DFT results

Formula; Symmetry; Case; Method; Result
Mg2Sc6O; Fm-3m, #225; -; DFT (PBEsol); density of states within about 0.2 eV of the Fermi level 1.074 states/eV per atom
PdCu5; P-62m, #189; -; PET-MAD-S 1.6 (machine-learned potential); "elastic constant C44 45.28 GPa; Poisson's ratio (Hill average) 0.328; longitudinal speed of sound in a polycrystal 4.572 km/s; transverse speed of sound in a polycrystal 2.313 km/s; elastic Debye temperature 336.0 K"
wurtzite AlN; P63mc; -; HSE06 hybrid DFT; mean electron mass 0.30 m_e
SrHOF; P63mc; +3% shear strain between [1-100] and [11-20]; WC; mean electron mass 0.48 m_e
CaCu2Si2; I4/mmm, #139; -; OFR2; density of states within about 0.2 eV of the Fermi level 0.304 states/eV per atom
CaTiP2O8; C2/m, #12; (100) plane strained biaxially by +3.6%, remaining dimensions unchanged; CAM-B3LYP; calculated band gap 7.1 eV
CaH2Te2; P-3m1, #164; -; HSE06+BSE; "binding energy of the lowest direct exciton 0.511 eV; refractive index at 589 nm with excitons 2.430"
ordered Mg2SnS0.5Te2.5; P3m1, #156; -; DFT-LDA; volume 26 Å³/atom